Computed values

Within r²SCAN+U+rVV10, trigonal RbBaCrCl6 (space group P-31c, #163) is found to have a ΔHf of -2.06 eV atom⁻¹.
Within DFT (r2SCAN), trigonal K3Bi2PaO9 (space group P-3m1, #164) is found to have a ΔHf of -1.98 eV atom⁻¹.
tetragonal Sc6CoRu (space group I4/mmm, #139) was studied in DFT (r2SCAN), where its ΔHf equals -0.23 eV atom⁻¹.
rhombohedral CaBiO3 (space group R-3, #148) was studied in DFT (r2SCAN), where its ΔHf equals -1.94 eV atom⁻¹.
Within r²SCAN+rVV10, rhombohedral Cs4La3ErS8 (space group R-3m, #166) is found to have a ΔHf of -2.18 eV atom⁻¹.
Within DFT (r2SCAN), monoclinic InCr5Se8 (space group C2/m, #12) is found to have a ΔHf of -0.79 eV atom⁻¹.
monoclinic Cu3V(PO4)4 (space group Pm, #6) was studied in DFT (r2SCAN), where its ΔHf equals -1.87 eV atom⁻¹.
orthorhombic CaAgGe (space group Imm2, #44) was studied in DFT (r2SCAN), where its ΔHf equals -0.52 eV atom⁻¹.
Within DFT (r2SCAN), trigonal CeScNi2Ge2 (space group P-3m1, #164) is found to have a ΔHf of -0.82 eV atom⁻¹.
hexagonal NaBaSb (space group P-62m, #189) was studied in r²SCAN+rVV10, where its ΔHf equals -1.07 eV atom⁻¹.
rhombohedral KEuBr3 (space group R-3, #148) was studied in r²SCAN+rVV10, where its ΔHf equals -2.15 eV atom⁻¹.
tetragonal CsPb2Br5 was studied in r²SCAN+rVV10, where its ΔHf equals -1.34 eV atom⁻¹.
tetragonal Pt9InSb2 (space group P4/mmm, #123) was studied in DFT (r2SCAN), where its ΔHf equals -0.26 eV atom⁻¹.
monoclinic C6H5FN2O (space group P2_1/c, #14) was studied in r²SCAN+rVV10, where its ΔHf equals -0.18 eV atom⁻¹.
orthorhombic MnNi3 (space group Pmmn, #59) was studied in DFT (r2SCAN), where its ΔHf equals -0.13 eV atom⁻¹.
Within DFT (r2SCAN), tetragonal Ag2ZnSn (space group P4/mmm, #123) is found to have a ΔHf of 0.09 eV atom⁻¹.
borcarite Ca4Mg[B4O6(OH)6](CO3)2 was studied in r²SCAN+rVV10, where its ΔHf equals -2.33 eV atom⁻¹.
tetragonal BaScMgPt2 (space group I-4m2, #119) was studied in DFT (r2SCAN), where its ΔHf equals -0.94 eV atom⁻¹.
Within r²SCAN+rVV10, monoclinic Cs3Dy2ScTe6 (space group C2/m, #12) is found to have a ΔHf of -1.60 eV atom⁻¹.
monoclinic ZnFe2Cl8 (space group C2/m, #12) was studied in r²SCAN+U+rVV10, where its ΔHf equals -1.06 eV atom⁻¹.
rhombohedral LaMg16Al12 (space group R3m, #160) was studied in DFT (r2SCAN), where its ΔHf equals -0.06 eV atom⁻¹.
orthorhombic Cs2NiP2 (space group Cmcm, #63) was studied in r²SCAN+rVV10, where its ΔHf equals -0.61 eV atom⁻¹.
tetragonal YMg4Rh2 (space group P4_2/mnm, #136) was studied in DFT (r2SCAN), where its ΔHf equals -0.39 eV atom⁻¹.
Within DFT (r2SCAN), monoclinic TlAg2F6 (space group P2_1/c, #14) is found to have a ΔHf of -1.54 eV atom⁻¹.
Within r²SCAN+rVV10, triclinic C8H4Cl2N2S2 (space group P-1, #2) is found to have a ΔHf of 0.10 eV atom⁻¹.
hexagonal AgAuZn6 (space group P-6m2, #187) was studied in DFT (r2SCAN), where its ΔHf equals -0.09 eV atom⁻¹.
Within DFT (r2SCAN), Cu7Ga (space group Fm-3m) is found to have a ΔHf of -0.05 eV atom⁻¹.
Within r²SCAN+rVV10, trigonal CsRbSeS (space group P3m1, #156) is found to have a ΔHf of -1.11 eV atom⁻¹.
orthorhombic VOCl3 (space group Pnma, #62) was studied in r²SCAN+rVV10, where its ΔHf equals -1.69 eV atom⁻¹.
Within DFT (r2SCAN), tetragonal Ta4NiSi (space group I422, #97) is found to have a ΔHf of -0.49 eV atom⁻¹.
Within r²SCAN+rVV10, tetragonal CsAtF (space group I4/mmm, #139) is found to have a ΔHf of -1.94 eV atom⁻¹.
Within DFT (r2SCAN), tetragonal Pt6GaSn (space group I-42m, #121) is found to have a ΔHf of -0.42 eV atom⁻¹.